First-principles data

bulk SnO2 (P42/mnm) in which P substitutes for 6.25 mol% of the Sn (dopant density 1.7×10²¹ cm⁻³), periodically repeated neutral dopants, lattice constants fixed at the undoped r2SCAN values, no SOC by r2SCAN (remark: not checked against measurements) → ε_F − ε_c for rigid undoped-host bands at matched electron concentration 1.580 eV, density of states at E_F with the host bands unperturbed and E_F shifted to give the same electron concentration 2.3e+21 per eV per cm³
tellurium-doped germanium (Fd-3m) with a substitutional dopant concentration of 6.8×10²⁰ cm⁻³ (1.56 at.%), periodically doped with neutral impurities, r2SCAN cell parameters from before doping, excluding SOC, CB edge read at the L point by TASK on r2SCAN geometries (remark: not checked against measurements; the sampled k-points may miss some valleys) → penetration of the Fermi level into the conduction band of the impurity-free host with as many electrons in a uniform positive background 0.559 eV
3C-SiC crystal (F-43m) with 3.0×10²¹ antimony atoms per cubic centimeter incorporated on 6.25% of its carbon sites, periodically repeated neutral dopants, lattice constants fixed at the undoped r2SCAN values, no SOC by LAK on r2SCAN geometries (remark: not checked against measurements) → penetration of the Fermi level into the conduction band of the impurity-free host with as many electrons in a uniform positive background 0.952 eV
SnO2 (P42/mnm) with Sb on 4.17% of the Sn sites (1.1×10²¹ cm⁻³), periodic array of neutral dopants, at the undoped r2SCAN lattice, no spin-orbit coupling by HSE06 on r2SCAN geometries (remark: not checked against measurements) → ε_F − ε_c for rigid undoped-host bands at matched electron concentration 1.317 eV, density of states at E_F with the host bands unperturbed and E_F shifted to give the same electron concentration 1.7e+21 per eV per cm³
Ge (Fd-3m) with P on 3.12% of the Ge sites (1.4×10²¹ cm⁻³), periodic array of neutral dopants, at the undoped r2SCAN lattice, no spin-orbit coupling, conduction band edge taken at L by TASK on r2SCAN geometries (remark: not checked against measurements; the Fermi level is uncertain; the sampled k-points may miss some valleys) → ε_F − ε_c 0.549 eV
4H-SiC:As (P63mc, [As] = 1.0×10²¹ cm⁻³, 2.08% of Si sites), periodically repeated neutral dopants, k site coordinated by 4 C, r2SCAN lattice constants of the pristine host, site symmetry 3m, no SOC by HSE06 on r2SCAN geometries (remark: not checked against measurements; another form is close in energy, and other methods may prefer it) → ε_F − ε_c for rigid undoped-host bands at matched electron concentration 0.329 eV, density of states at E_F with the host bands unperturbed and E_F shifted to give the same electron concentration 6.5e+21 per eV per cm³
ZnO (P63mc) with Y on 6.25% of the Zn sites (2.6×10²¹ cm⁻³), periodic array of neutral dopants, at the undoped r2SCAN lattice, no spin-orbit coupling by HSE06 on r2SCAN geometries (remark: not checked against measurements) → penetration of the Fermi level into the conduction band of the impurity-free host with as many electrons in a uniform positive background 1.854 eV
phosphorus-doped 3C-SiC (F-43m) with [P_Si] = 7.6×10²⁰ cm⁻³ (1.56% of that sublattice), periodically repeated neutral dopants, lattice constants fixed at the undoped r2SCAN values, no SOC by TASK on r2SCAN geometries (remark: not checked against measurements) → ε_F − ε_c for rigid undoped-host bands at matched electron concentration 0.450 eV, density of states at E_F with the host bands unperturbed and E_F shifted to give the same electron concentration 2.7e+21 per eV per cm³
3C-SiC (F-43m) with Sb on 1.56% of the C sites (7.6×10²⁰ cm⁻³), periodic array of neutral dopants, at the undoped r2SCAN lattice, no spin-orbit coupling by LAK on r2SCAN geometries (remark: not checked against measurements) → penetration of the Fermi level into the conduction band of the impurity-free host with as many electrons in a uniform positive background 0.411 eV
InGaZnO4 (R3m) containing 3.1×10²¹ cm⁻³ of Ge_Zn defects (25% of Zn sites), layered Ga/Zn ordering, periodically repeated neutral impurities, r2SCAN lattice of the pure host crystal, spin-orbit coupling not included by TASK on r2SCAN geometries (remark: not checked against measurements) → penetration of the Fermi level into the conduction band of the impurity-free host with as many electrons in a uniform positive background 2.687 eV
P6_3mc ZnO with a substitutional Si_Zn concentration of 5.9×10²⁰ cm⁻³ (1.39% of Zn sites), periodically repeated neutral dopants, lattice constants fixed at the undoped r2SCAN values, no SOC by TASK on r2SCAN geometries (remark: not checked against measurements) → penetration of the Fermi level into the conduction band of the impurity-free host with as many electrons in a uniform positive background 1.149 eV
GaAs (F-43m) with Se on 1.56% of the As sites (3.4×10²⁰ cm⁻³), periodic array of neutral dopants, at the undoped r2SCAN lattice, no spin-orbit coupling by r2SCAN (remark: not checked against measurements) → ε_F − ε_c for rigid undoped-host bands at matched electron concentration 0.624 eV, density of states at E_F with the host bands unperturbed and E_F shifted to give the same electron concentration 2.4e+21 per eV per cm³
β-Ga2O3 (C2/m) with Ta on 8.33% of the Ga sites (3.2×10²¹ cm⁻³), periodic array of neutral dopants, site beside 6 O, at the undoped r2SCAN lattice, no spin-orbit coupling by HSE06 on r2SCAN geometries (remark: not checked against measurements; dopant states pin the Fermi level, so the carrier count is an estimate) → ε_F − ε_c for rigid undoped-host bands at matched electron concentration 1.553 eV, density of states at E_F with the host bands unperturbed and E_F shifted to give the same electron concentration 2.6e+21 per eV per cm³
Cl-doped SnO2 (P42/mnm, 1.04% of O sites substituted, 5.7×10²⁰ cm⁻³), periodic doping, neutral dopants in a C_2v configuration, cell held at the pristine r2SCAN size and shape, no spin-orbit interaction by LAK on r2SCAN geometries (remark: not checked against measurements; another form is close in energy, and other methods may prefer it) → ε_F − ε_c for rigid undoped-host bands at matched electron concentration 0.861 eV, density of states at E_F with the host bands unperturbed and E_F shifted to give the same electron concentration 1.2e+21 per eV per cm³
InGaZnO4 (R3m) containing 1.4×10²¹ cm⁻³ of Ti_Ga defects (11.1% of Ga sites), layered Ga/Zn ordering, periodically repeated neutral impurities, r2SCAN lattice of the pure host crystal, spin-orbit coupling not included by HSE06 on r2SCAN geometries (remark: not checked against measurements) → penetration of the Fermi level into the conduction band of the impurity-free host with as many electrons in a uniform positive background 1.374 eV
InP (F-43m) with a substitutional silicon concentration of 1.2×10²¹ cm⁻³ (6.25% of the indium sublattice), periodically repeated neutral impurity, at the pure host's r2SCAN+rVV10 lattice constants, SOC not included by HSE06 on r2SCAN geometries (remark: not checked against measurements; the sampled k-points may miss some valleys) → penetration of the Fermi level into the conduction band of the impurity-free host with as many electrons in a uniform positive background 1.104 eV